DFT results

Formula; Space group; Theory; E_form [eV/atom]
hexagonal La3PdAl3Ge2; P-62m; DFT (PBE); -0.75
SmTaC2; R-3m; DFT (r2SCAN); -0.48
triclinic Ti2Mo3Si3; P1; r2SCAN+rVV10; -0.65
AcHO; P4/nmm; DFT (r2SCAN); -2.36
cubic AgSn3P4; Pm-3m; DFT (PBEsol); 0.04
trigonal MgPd2In2; P-3m1; r2SCAN+rVV10; -0.60
rhombohedral In2ICl; R-3m; r2SCAN+rVV10; -0.69
tetragonal LiBeP; P4/nmm; hybrid DFT (HSE06); -0.66